Calculated properties

Crystal  Symmetry  System  Theory  Remark  Result
Cs$_{2}$RbCrF$_{6}$  Fm$\bar{3}$m, cubic  -  HSE06  -  calculated band gap 6.0 eV
Ga$_{4}$P$_{3}$Bi  P$\bar{4}$3m, cubic  -  GFN1-xTB (tight binding)  -  volume 26 Å³ per atom
LiLa2O3H  Immm  (010) surface, 9.3 Å film  MACE-MPA-0 (machine-learned potential)  -  surface energy 0.9 J/m²
Pd$_{9}$GaSn$_{2}$  P4/mmm, tetragonal  -  r2SCAN  -  lattice constant a 3.977 Å; lattice constant c 11.81 Å
NaCd$_{2}$InS$_{4}$  I$\bar{4}$2m, tetragonal  (100) face, t$_{film}$ = 9.0 Å  r2SCAN  -  electron affinity 4.2 eV
In8GaSn6  R-3  -  r2SCAN  doubtful: it relaxed to a cell whose proportions differ from the given one's by over 8%; without LO-TO splitting  highest zone-center phonon frequency 148 cm⁻¹
LaY5Sb6  C2/m  (010) surface, 19.6 Å film  r²SCAN+rVV10  -  work function 4.1 eV
W$_{2}$Ru$_{3}$Co$_{3}$  P$\bar{6}$m2, hexagonal  vanadium at the W position (site 2 of 2), 1 of 6 replaced  PBEsol  -  density of states within about 0.4 eV of the Fermi level 1.024 states/eV per atom
SrCaNi$_{3}$  P3m1, trigonal  -  PBEsol  without LO-TO splitting  highest zone-center phonon frequency 284 cm⁻¹
Te2As2S  -  Sb substituting for Te (site 1 of 2) in a sheet, 1 in 12  TM  doubtful: it includes the strain energy of another functional's geometry  substitution energy 0.5 eV
SrMnSb2  P4/nmm  (101) surface, 12.2 Å film  LDA  not the ground state  work function 3.9 eV
Hf$_{2}$Sn$_{2}$S$_{7}$Se  Pm, monoclinic  Bi at the Sn position (Bi$_\text{Sn}$) (next to 4 S and 2 Se), 1 of 4 replaced  PBEsol  doubtful  net spin moment of the cell 0.000 μB; largest spin moment on one atom 0.000 μB
Pt2Zn3Sn2  P63/mmc  -  LDA  -  density of states within about 0.4 eV of the Fermi level 0.277 states/eV per atom
RhPt5  P4/mmm  (110) surface, 3.9 Å film  r2SCAN  -  surface energy 2.2 J/m²
α-cristobalite GeO$_{2}$  -  W at the Ge position (W$_\text{Ge}$), 1 of 8 replaced  HSE06  doubtful: it includes the strain energy of another functional's geometry  substitution energy 2.0 eV
Al3Sc6In2GaN12  P-1  -  r2SCAN  -  hole mass (harmonic mean over directions) 0.711 m_e; energy of mixing from AlSc2InN4 and AlSc2GaN4 in the P2/m structure 6.821 meV/atom
α-PbO$_{2}$  Pbcn, orthorhombic  Co at the Pb position (Co$_\text{Pb}$), 1 of 8 replaced  PBEsol  doubtful  substitution energy 1.0 eV
ZrTiS$_{2}$Se$_{2}$  -  sheet  rev-vdW-DF2  -  calculated band gap 0.0 eV
BaPd$_{8}$P$_{2}$  C2/m, monoclinic  -  PBEsol  -  density of states within about 0.4 eV of the Fermi level 0.426 states/eV per atom
Pd$_{4}$Ni$_{4}$SnGe$_{3}$  Fmm2, orthorhombic  -  r2SCAN  -  volume 14 Å³ per atom
Fe$_{2}$RhAu  I4/mmm, tetragonal  (100) face, t$_{film}$ = 3.8 Å  MS-B86bl  -  net magnetic moment 1.8 μB per atom
Ba$_{3}$Ga$_{2}$Ge$_{2}$  Immm, orthorhombic  (010) face, t$_{film}$ = 5.0 Å  WC  -  calculated band gap 0.0 eV
TaCoNiSi$_{3}$  R3m, rhombohedral  -  r2SCAN  -  volume 14 Å³ per atom
Sn$_{3}$S$_{4}$Se$_{2}$  -  neutral vacancy on the Sn sublattice (V$_\text{Sn}$) in a sheet, 36-atom host supercell  optB86b-vdW  -  calculated widest gap near the Fermi level 0.812 eV; calculated gap between filled and empty levels 0.812 eV
LaCuO3  R-3c  Ta substituting for Cu, 1 in 8  r²SCAN+SOC  doubtful: it includes the strain energy of another functional's geometry  substitution energy -8.4 eV
AuAsS$_{4}$  P$\bar{1}$, triclinic  -  DD-PBE0  -  calculated widest gap near the Fermi level 2.145 eV; calculated gap between filled and empty levels 2.145 eV
Zn$_{2}$Ta$_{3}$NbN$_{8}$  R$\bar{3}$m, rhombohedral  -  r2SCAN  -  volume 12 Å³ per atom
SrRhSn  P4/nmm, tetragonal  (100) face, t$_{film}$ = 6.7 Å  PBEsol+DMFT  -  largest lasting moment of a d shell in the paramagnet 0.036 μB; largest instantaneous moment of a d shell 1.124 μB; mass enhancement of the quasiparticles 1.046
Mg4AuCu  I422  Mn substituting for Cu, 1 in 4  PET-OMat-S (machine-learned potential)  -  substitution energy 1.0 eV
Na$_{2}$LiAu$_{3}$  P6$_{3}$/mmc, hexagonal  K at the Na position (K$_\text{Na}$), 1 of 12 replaced  optB88-vdW  -  density of states within about 0.4 eV of the Fermi level 0.249 states/eV per atom
Sc2AsSb  P4/mmm  (110) surface, 8.4 Å film  r2SCAN  -  mean distance to the nearest neighbour 2.771 Å; distance between the film's outermost nuclei 6.215 Å; shortest distance between two atoms 2.639 Å
ThFe2Ge2  I4/mmm  (101) surface, 7.5 Å film  HSE06  doubtful: it includes the strain energy of another functional's geometry  surface energy 2.2 J/m²